HfO2 (space group Pca21), Mg on Hf's site next to Y on Hf's site by r2SCAN (remark: the host may rearrange around Mg_Hf(0)) -> E_bind (Mg_Hf[0] + Y_Hf[1-] → (Mg_Hf–Y_Hf)[1-], positive if bound) 0.70 eV